DFT results

Formula	Space group	System	Functional	Energy of substitution [eV]
Cu11In9	P2/m	Cd substituting for In (site 1 of 5), 1 in 18	r²SCAN	-0.09